| Compound | Functional | Remark | Electron injection barrier [eV] | Hole injection barrier [eV] |
|---|---|---|---|---|
| orthorhombic Rb$_2$S$_5$(001) with a cubic Ta$_3$Al$_2$C(110) overlayer | r2SCAN+rVV10 with HSE06 band edges | this method failed a lab check: a barrier's change between two metals on one substrate | 1.55 | 1.21 |
| tetragonal CaHCl(001) with a cubic Ir(100) overlayer | r2SCAN+rVV10 with HSE06 band edges | this method failed a lab check: a barrier's change between two metals on one substrate | 2.24 | 2.68 |